Simulation summary

formula & case & theory & remark & stable defect charge at E$_F$ = E$_V$ of 1L-WSe$_2$ [e] & energetically favored charge state for a Fermi energy at the bottom of the conduction band of single-layer WSe$_2$ [e] \\
\hline
near-interface hydrogen interstitial in a-Al$_2$O$_3$/ML-WSe$_2$ & 0.4 Å into the monolayer WSe2 from interface 2, bonded to 1 O at charge +1, bonded to 2 Al at charge -1 & HSE06+D3(BJ) & one site in one model; shallow levels aren't counted; its depth differs with its charge & 1 & -1 \\